Simulation summary

- the gas-phase insertion ReCl5 + SiCl2 → Re(SiCl3)Cl4: ωB97X-D3(BJ) Re-Cl distance (reacting bond in the first reactant) 2.29 Å, Re-Cl Mayer bond order (reacting bond in the first reactant) 1.04, Hirshfeld charge on the Re in the first reactant 0.46 e
- ligand redistribution ReCl<sub>5</sub>(g) + Zn(C<sub>2</sub>H<sub>5</sub>)<sub>2</sub>(g) → Re(C<sub>2</sub>H<sub>5</sub>)Cl<sub>4</sub>(g) + Zn(C<sub>2</sub>H<sub>5</sub>)Cl(g): ωB97X-D3(BJ) Re-Cl distance (reacting bond in the first reactant) 2.29 Å, Re-Cl Mayer bond order (reacting bond in the first reactant) 1.04, Hirshfeld charge on the Re in the first reactant 0.46 e, Zn-C distance (reacting bond in the second reactant) 1.96 Å, Zn-C Mayer bond order (reacting bond in the second reactant) 0.97, Hirshfeld charge on the Zn in the second reactant 0.48 e